Calculated properties

HSEsol predicts that the (11-20) surface of Mg2Zn3S3Te2 (R3m) (6.1 Å film) has an ionization energy of 6.17 eV.